According to PET-OMat-S (machine-learned potential), La3MnSb5 [No. 193] has a bulk modulus of 45 GPa.
According to PBEsol, Cr3Sn [No. 223] has a bulk modulus of 218 GPa.
At the PBEsol level, C15 HfW2 [No. 227] shows a bulk modulus of 237 GPa.
According to SevenNet-l3i5 (machine-learned potential), Ni8Ge [No. 139] has a bulk modulus of 197 GPa.